Crystal; Symmetry; System; Theory; Result; experiment
(1 1 0) Pd5Te surface; C2/m; film thickness 9.2 Å; vdW-DF-cx; DOS within ~0.2 eV of EF 0.681 states/eV per atom; -
Y2AlCo3; R-3m; -; PBEsol; DOS within ~0.4 eV of EF 1.140 states/eV per atom; -
NbPd4; I4/m; (100) surface, 12.5 Å film; r2SCAN+rVV10; DOS within ~0.2 eV of EF 0.601 states/eV per atom; -
(0 0 1) La2In surface; Pnma; film thickness 19.5 Å; HSE06; work function φ 3.2 eV; -
Sc5Sb4Se; Immm; -; PET-OMat-S (machine-learned potential); formation enthalpy -1.1 eV per atom; -
L12 Ni3Sn; -; -; r2SCAN+rVV10+SOC; DOS within ~0.4 eV of EF 0.759 states/eV per atom; -
MgGeP2; I-42d; Rh substituting for Mg, 1 in 8; r²SCAN; "computed maximum bandgap in the neighbourhood of the Fermi energy 0.521 eV; computed HOMO-LUMO energy gap ΔEHL 0.000 eV"; undoped MgGeP2 (sphalerite, F-43m): band gap 2.0 eV
(1 1 0) MgY2Sc surface; P4/mmm; film thickness 9.9 Å; PBEsol; work function φ 3.1 eV; -